Computed values

Ba6La2Fe4O15 (space group No. 9), interstitial silicon atom
functional: r²SCAN+U
ΔM_tot of the cell on adding one Si atom: 0.00 Bohr magnetons

Y5Zr3N8 (space group R-3m), interstitial Si
functional: r2SCAN
ΔM_tot of the cell on adding one Si atom: 0.00 Bohr magnetons